DFT results

r²SCAN predicts that a Zn atom (bonded to 4 O; 3.57 Å from the defect) at an O vacancy (charge 0; the missing O was bonded to 2 Ga and 1 Zn; nearest metals Ga at 1.4 Å, Ga at 1.5 Å, Zn at 2.1 Å, Zn at 3.1 Å and Ga at 3.1 Å) in Ga-Zn-O in the amorphous phase (Ga:Zn at. ratio 2:1) (remark: such values missed their lab check; a learned potential made the glass) has a ⁶⁷Zn quadrupole coupling C_Q (eQV_zz/h) of -22.6 MHz and a η (EFG) of 0.72.

r2SCAN-D4//ωB97X-D3(BJ) predicts that the reactant complex of the gas-phase ligand exchange Ru(Me-amd)2(CO)2 + SiH2I2 → Ru(Me-amd)I(CO)2 + SiH2IN(C(CH3)(NCH3))(CH3) (singlet; Me-amd: N,N'-dimethylacetamidinate) (remark: not checked against measurements) has a relative enthalpy at 298 K (vs. separated reactants) of -35.1 kJ/mol.

HSE06 at r2SCAN's lattice predicts that C on O's site next to N on O's site in beta-Ga2O3 in C2/m (charge +1, at a 3-fold site of O, C1 symmetry) has a bond length r(C–N) in the defect centre of 1.296 Å.

r2SCAN ΔSCF on r2SCAN+rVV10 geometries predicts that an I atom (bonded to In of the surface) of reacted SiH2I2 (split into H2ISi (on As) and I (on In)) on bare (110) face of In0.5Ga0.5As (surface coverage 0.69 nm⁻²) (remark: its lab check passed, but had no case like this; the alloy is an ordered stand-in; other products may be lower) has an EB(I 3d5/2) (adsorbate-free surface E_vac = 0, calibrated to one experimental line) of 623.75 eV.

r2SCAN+rVV10 + harmonic transition-state theory on rescaled rev-vdW-DF2 geometries and vibrations gives F diffusion toward the bulk at the Mo(111) surface (weakest-bound F_ads of 5 per cell (9.7 atoms nm⁻²), starting in the first 2.15 Å below the surface and ending 2.15–4.3 Å below it, both at minimum-energy sites, coadsorbates staying on the surface) (remark: not checked against measurements; metastable, as a structure with another adatom moved lies lower) a rate constant at 200 °C expressed as log₁₀(k/s⁻¹) of 8.6, a rate constant at 300 °C expressed as log₁₀(k/s⁻¹) of 9.4 and a rate constant at 400 °C expressed as log₁₀(k/s⁻¹) of 9.9.

r²SCAN gives the C(O)-Sn(Hf) complex in monoclinic HfO2 in P21/c (O site with 4 Hf ligands, mean bond length 2.20 Å, net spin moment 2 μB when the charge is 0 and 1 μB when it is -1, metastable geometry at charge 0) (remark: one charge is never the lowest (negative U); such values missed their lab check) a Franck–Condon shift dFC in charge state 0, from the geometry of charge state -1 of 0.90 eV, a Huang–Rhys factor for lattice relaxation after the charge-state change -1 → 0, evaluated in charge state 0 of 25, an effective phonon energy at charge 0, 0/-1 configuration coordinate of 29 meV, a Franck–Condon shift dFC in charge state -1, from the geometry of charge state 0 of 0.94 eV, a Huang–Rhys factor for lattice relaxation after the charge-state change 0 → -1, evaluated in charge state -1 of 25 and an effective phonon energy at charge -1, 0/-1 configuration coordinate of 30 meV.

harmonic transition-state theory on RPBE//rev-vdW-DF2 gives the elementary step *SiF3CH3 → *SiF2CH3 + *F on tetragonal-phase MoSi2(110) with mixed Mo/Si termination (remark: DFT didn't follow the whole path) a log10(k_rev/s⁻¹) at 300 °C, per site at unit coverages of 4.7 and a log10 of the reactive sticking coefficient at 300 °C of -13.3.

r2SCAN-D4//ωB97X-D3(BJ) gives the gas-phase oxidative addition Ir(C2H4)(acac) + CH4 → IrH(C2H4)(acac)(CH3) (acac: acetylacetonate) (remark: the same calculation in ωB97M-V missed its lab check on activation energies) a singlet TS enthalpy at 298 K with respect to the isolated reactants (step 2 of 2) of -85.6 kJ/mol.

GGA-PBEsol predicts that In interstitial migration in cubic CaF2 (path: the lowest for long-range travel, charge +1) (remark: depends on the cell's size; a rival form or path lies close; not checked against measurements) has a lowest principal value of the elastic dipole difference, saddle point minus orientation-averaged ground state (positive = expansive) of -6.2 eV, an intermediate principal value of the saddle-point elastic dipole tensor relative to the orientation-averaged ground state (positive = expansive) of -2.7 eV and a largest principal value of the saddle-point elastic dipole tensor relative to the orientationally averaged ground-state dipole tensor (positive for lattice expansion) of 7.8 eV.

PBEsol on r2SCAN geometries predicts that a PKA on the Te sublattice of Sb2Te3 (tetradymite structure, PKA bonded to 3 Sb, 140-atom supercell at 0 K, r2SCAN+rVV10 lattice, recoil about 3° off a bond axis, pointing toward that neighbour, 3° from the nearest bond direction, 53° from the c axis, impact parameter 0.2 Å with the Sb atom 3.0 Å ahead, single trajectory at 35.7 eV recoil energy) (remark: not checked against measurements; may depend on the cell's size, as an interstitial ended nearer an image of its vacancy; a replacement chain ran right across the periodic cell, so a large crystal's damage may differ) has a stored energy of the relaxed damage of 4.10 eV.

transition-state theory with Eckart tunneling on PW6B95-D3(BJ)//ωB97X-D3(BJ) gives the gas-phase protolysis Hf(OH)2Cl2 + H2O → Hf(OH)3Cl + HCl (remark: the same calculation in ωB97M-V missed its lab check on rates) a log10 rate constant (cm3 molecule-1 s-1, 100 °C, high-P limit) of -17.0, a log10 rate constant (cm3 molecule-1 s-1, 200 °C, high-P limit) of -16.2, a log10 rate constant (cm3 molecule-1 s-1, 300 °C, high-P limit) of -15.6 and a log10 rate constant (cm3 molecule-1 s-1, 400 °C, high-P limit) of -15.2.

optB88-vdW//rev-vdW-DF2 gives the reaction CHCCHCHCHC* → CHCHCHC* + CHC* on Ni/Si-terminated NiSi(010) (axes b < a < c) (remark: the same calculation in rev-vdW-DF2 missed its lab check; the surface itself rearranges; a much lower path may exist) an Ea from the adsorbed reactant of 1.98 eV.

r2SCAN-D4/SMD//B3LYP-D4 gives the reaction in which H2O2 in water oxidizes the indium–antimony bond of the InSb model cluster In(OH)2(H2O)-SbH2 (1 M etchant, +3 explicit H2O, multi-step oxidation) (remark: this method missed its lab check; the metal has fewer neighbors than in many solids, so may react far more easily than its film; the metal may hold too few waters; ωB97M-V's barriers on metals are below measured ones) a log10 of the Eyring rate constant per bond (s⁻¹) at 25 °C and 1 M etchant of 2.4.

LAK on r2SCAN geometries gives an O atom (bonded to 1 In and 3 Zn; 3.01 Å from the defect) at an O vacancy holding two H (charge +2; as one H on metal and a hydroxyl; the missing O was bonded to 2 In and 2 Zn; nearest metals Zn at 1.9 Å, Zn at 1.9 Å, In at 2.6 Å, In at 2.9 Å and Zn at 3.3 Å) in In-Zn-O in the amorphous phase (In:Zn at. ratio 1:5) (remark: such values missed their lab check; a learned potential made the glass) a C_Q (e²qQ/h) of ¹⁷O of -2.74 MHz.

RPBE//rev-vdW-DF2 gives the reaction Si2H6* → SiH3SiH2* + H* on Si-terminated CoSi2(111) precovered with 2.7 Me-amd per nm² (1.49 nm² cell, Me-amd: N,N'-dimethylacetamidinate) (remark: not checked against measurements; the layer rearranges into a lower form than its reference; the layer rearranges into a higher form than its reference, and a lower one may exist; the layer has a lower arrangement that the search missed) a surface reaction energy ΔE, each adsorbate in its own cell of 0.62 eV.

r2SCAN+rVV10 gives a rearranged form of fluorinated hexagonal La2O3(0001), with F, after replacing 0.8 O per nm² by 2 F each (1.20 nm² slab cell) (remark: from a provisional projection) a mean ICOHP per F–La bond for added F coordinated to 4 La and lying more than 0.6 Å below at least one of them of -2.21 eV and an average ICOBI-derived bond order between added F and its bonded La neighbors (4 in all, at least one more than 0.6 Å above it) of 0.24.

HSE06-D3(BJ)//r2SCAN+rVV10 predicts that the etch step (*O)2SiF2 + HF(g) + MeOH(g) → (*O)SiF3 + *OH + CH3OH(g) (HF breaking the Si-O back bond, with MeOH as the proton's relay) on OH-terminated α-quartz SiO2(0001) (geminal silanols, 9.7 OH/nm²) (A_cell = 1.44 nm²) has a calculated electronic band gap of the thin slab prior to the step, with surface states included of 7.41 eV, a pre-reaction highest occupied energy level of the slab with respect to vacuum of -9.10 eV, an energy of the lowest unoccupied state of the initial slab, referenced to vacuum of -1.69 eV, a calculated post-step slab gap (thin slab, incl. surface states, free of gaseous products) of 7.44 eV, a top of the slab's occupied states relative to vacuum at the end of the step, with any evolved gas removed of -9.12 eV and a lowest unoccupied energy level of the slab relative to vacuum after the reaction step and removal of any gaseous product of -1.69 eV.

r2SCAN ΔSCF on r2SCAN+rVV10 geometries gives a C atom (bonded to 3 H and C, and to Ru of the surface) of intact adsorbed Mo(NtBu)2(NMe2)2 on adsorbate-free Ru (0001) facet (surface coverage 0.63 nm⁻²) (remark: not checked against measurements; partly dissociated, with a bond stretched by over 18%) a core-level C 1s binding-energy shift (relative to C bonded to 3 H and C in gaseous Mo(NtBu)2(NMe2)2, after adding the adsorbate-free surface's work function) of -0.51 eV, an initial-state part of the C 1s shift (relative to C bonded to 3 H and C in gaseous Mo(NtBu)2(NMe2)2, after adding the adsorbate-free surface's work function) of 1.98 eV and a final-state (screening) part of the C 1s shift (relative to C bonded to 3 H and C in gaseous Mo(NtBu)2(NMe2)2, after adding the adsorbate-free surface's work function) of -2.49 eV.

r²SCAN predicts that the Ge(Al)-Vac(N) complex in wurtzite AlN in P63mc (net charge -2 e) (remark: such values missed their lab check, which had only other elements) has a mean Al 2p BE shift vs. defect-free bulk in the initial-state approximation (2 atoms 2.7 Å from the defect centre, lower-valued of 2 groups at this distance) of -1.12 eV, an initial-state Al 2p core-level binding energy shift relative to the pristine crystal for an atom 2.7 Å from the defect center (higher value of 2 inequivalent site types at that distance) of -0.86 eV, an initial-state shift in Al 2p core-electron binding energy (ΔCEBE) from its perfect-crystal value, for a single atom 2.9 Å from the defect center of -1.04 eV, an initial-state ΔEB(Al 2p), defective minus perfect crystal, for a single atom 3.1 Å from the defect centre (lower signed value of 2 site types there) of -1.19 eV, an average initial-state Al 2p core-level shift (CLS, binding-energy scale) from pristine bulk for 2 atoms in the shell 3.1 Å from the defect center, higher in value of the shell's 2 environments of -0.93 eV and an initial-state shift in Al 2p core-electron binding energy (ΔCEBE) from its perfect-crystal value, for a single atom 3.2 Å from the defect center of -1.17 eV.

DFT-LDA gives yttrium- and molybdenum-codoped HfO2, space group Pbcn (No. 60), cation-site fractions 6.25% Y and 3.12% Mo (0 GPa, Hf29Y2MoO64 quasirandom supercell, single configuration) (remark: not checked against measurements) an energy difference from the polar Pca2_1 phase, E − E(Pca2_1) of 119.9 meV per formula unit.

optB88-vdW//rev-vdW-DF2 predicts that the HCN* → CN* + H* step on an Ir(111) surface pre-dosed with 6.8 CN per nm² (slab cell with a surface area of 1.03 nm²) (remark: the same calculation in rev-vdW-DF2 missed its lab check on clean surfaces' barriers; the barrier may be too high, as the path starts above the reactants' lowest state; the layer rearranges into a higher form than its reference, and a lower one may exist; the search may have missed a lower arrangement of the layer) has an Ea from the adsorbed reactant of 1.87 eV, an ETS relative to the gas-phase reactant of 0.39 eV and a ΔEa,app (covered − clean), with gas-phase reference states of 0.57 eV.

r2SCAN molecular dynamics predicts that a PKA on the Si sublattice of N2OSi2 (sinoite, axes c < b < a, struck atom with 3 N and 1 O bonds, 200-atom supercell at 0 K, kick tilted about 3° from [001], 12° from aiming at a bonded neighbour, straight-line impact parameter 0.2 Å relative to the Si atom 4.8 Å ahead) has a maximum kinetic energy of any atom other than the PKA at a recoil energy of 11.9 eV of 5.2 eV, a maximum kinetic energy of any atom other than the PKA at a recoil energy of 17.2 eV of 8.1 eV, a maximum kinetic energy of any atom other than the PKA at a recoil energy of 20.6 eV of 10.0 eV, a maximum kinetic energy of any atom other than the PKA at a recoil energy of 22.6 eV of 11.3 eV and a maximum kinetic energy of any atom other than the PKA at a recoil energy of 24.8 eV of 12.6 eV.

r2SCAN-D4/SMD//B3LYP-D4 gives the aqueous oxidation of the Cd-Se bond of Cd(OH)(H2O)2-SeH (a cluster model of CdSe) by Br2 (3 further explicit waters, etchant at 1 mol/L, multistep oxidation) (remark: this method missed its lab check; no saddle was found, so a constrained structure stands in for it; includes the metal's uptake of water; the metal may hold too few waters) a free energy of the Se–Br bond-forming transition state TS1 relative to the isolated reactants at 25 °C of 9.4 kJ/mol and a Gibbs energy ΔG of transition state 3 (selenium–bromine bond formation) at 25 °C with respect to the reactants at infinite separation of -82.7 kJ/mol.

LAK on r2SCAN geometries gives an O atom (bonded to 3 In and 1 Ga; 2.63 Å from the defect) at an O vacancy holding one H (charge +1; as H on metal; the missing O was bonded to 3 In and 1 Zn; nearest metals In at 2.0 Å, Zn at 2.0 Å, In at 2.3 Å, In at 2.4 Å and Ga at 3.2 Å) in amorphous In-Ga-Zn oxide (In:Ga:Zn = 2:1:1) (remark: such values missed their lab check; a learned potential made the glass) a C_Q (e²qQ/h) of ¹⁷O of -2.41 MHz.